According to r2SCAN meta-GGA, orthorhombic YZrGa3 [Cmcm] (face: (1 3 1)) has a surface energy of the most stable (131) termination of 1.26 J/m^2.